Formula, System, Theory, Remark, Result
polar orthorhombic (Pca21) HfO2 with Y on 6.25% of the cation sites and compensating vacancies on 1.56% of the O sites, "(001) film at +3% biaxial strain, one quasi-random Hf30Y2O63 cell, single domain, axis 1 the long one and 3 along the polarization as counted from fluorite", r²SCAN+rVV10, -, clamped-ion term e33^(0) 0.50 C/m²; internal-relaxation part of the piezoelectric stress coefficient e33 -3.05 C/m²; C33 (clamped-ion) 412 GPa
wz-Al0.67Sc0.33N with a cation-site Lu concentration of 8.33%, "stress-free, one quasi-random Al28Sc16Lu4N48 cell, single domain", r²SCAN+rVV10, -, clamped-ion term e33^(0) -0.49 C/m²; internal-relaxation part of the piezoelectric stress coefficient e33 3.14 C/m²; C33 (clamped-ion) 347 GPa
"ZrO2:Mg (Pca2₁, 3.12% cation-site substitution, 1.56% of O sites vacant for charge balance)", "(001) film at +1% biaxial strain, one quasi-random Zr31MgO63 cell, single domain, axis 1 the long one and 3 along the polarization as counted from fluorite", r²SCAN+rVV10, -, clamped-ion term e33^(0) 0.60 C/m²; internal-relaxation part of the piezoelectric stress coefficient e33 -2.39 C/m²; C33 (clamped-ion) 409 GPa
wz-Al0.75Sc0.25N with a cation-site B concentration of 8.33%, "(0001) film at +2% biaxial strain, one quasi-random Al32Sc12B4N48 cell, single domain", r²SCAN+rVV10, -, clamped-ion term e33^(0) -0.41 C/m²; internal-relaxation part of the piezoelectric stress coefficient e33 3.26 C/m²; C33 (clamped-ion) 387 GPa
"ZrO2:Lu (Pca2₁, 6.25% cation-site substitution, 1.56% of O sites vacant for charge balance)", "stress-free, one quasi-random Zr30Lu2O63 cell, single domain, axis 1 the long one and 3 along the polarization as counted from fluorite", r²SCAN+rVV10, -, clamped-ion term e33^(0) 0.61 C/m²; internal-relaxation part of the piezoelectric stress coefficient e33 -2.05 C/m²; C33 (clamped-ion) 418 GPa
wurtzite Al0.83Sc0.17N with In on 8.33% of the cation sites, "stress-free, one quasi-random Al36Sc8In4N48 cell, single domain", r²SCAN+rVV10, -, clamped-ion term e33^(0) -0.54 C/m²; internal-relaxation part of the piezoelectric stress coefficient e33 2.38 C/m²; C33 (clamped-ion) 405 GPa
polar orthorhombic (Pca21) ZrO2 with Be on 3.12% of the cation sites and compensating vacancies on 1.56% of the O sites, "(111) film at 0% biaxial strain, one quasi-random Zr31BeO63 cell, single domain, axis 1 the long one and 3 along the polarization as counted from fluorite", r²SCAN+rVV10, functionals disagree widely, clamped-ion term e33^(0) 0.63 C/m²; internal-relaxation part of the piezoelectric stress coefficient e33 -2.84 C/m²
polar orthorhombic (Pca21) ZrO2 with Gd on 12.5% of the cation sites and compensating vacancies on 3.12% of the O sites, "(111) film at +2% biaxial strain, one quasi-random Zr28Gd4O62 cell, single domain, axis 1 the long one and 3 along the polarization as counted from fluorite", r²SCAN+rVV10, the polar phase is strongly distorted; a more distorted form of the stress-free polar phase is lower; functionals disagree widely, clamped-ion term e33^(0) 0.49 C/m²; internal-relaxation part of the piezoelectric stress coefficient e33 -0.82 C/m²
wz-AlN with a cation-site Sc concentration of 25%, "(0001) film at +2% biaxial strain, one quasi-random Al36Sc12N48 cell, single domain", r²SCAN+rVV10, -, clamped-ion term e33^(0) -0.36 C/m²; internal-relaxation part of the piezoelectric stress coefficient e33 3.23 C/m²; C33 (clamped-ion) 360 GPa
wz-GaN with a cation-site La concentration of 8.33%, "stress-free, one quasi-random Ga44La4N48 cell, single domain", r²SCAN+rVV10, -, clamped-ion term e33^(0) -0.93 C/m²; internal-relaxation part of the piezoelectric stress coefficient e33 1.85 C/m²; C33 (clamped-ion) 412 GPa
"Mg and Ti co-doped wurtzite GaN (8.33% and 8.33% of cation sites, respectively)", "(0001) film at 0% biaxial strain, one quasi-random Ga40Mg4Ti4N48 cell, single domain", r²SCAN+rVV10, -, clamped-ion term e33^(0) -0.88 C/m²; internal-relaxation part of the piezoelectric stress coefficient e33 1.87 C/m²; C33 (clamped-ion) 429 GPa
wurtzite AlN with Si on 12.5% of the cation sites and compensating vacancies on 4.17% of the cation sites, "stress-free, one quasi-random Al40Si6N48 cell, single domain", r²SCAN+rVV10, -, clamped-ion term e33^(0) -0.42 C/m²; internal-relaxation part of the piezoelectric stress coefficient e33 1.92 C/m²; C33 (clamped-ion) 486 GPa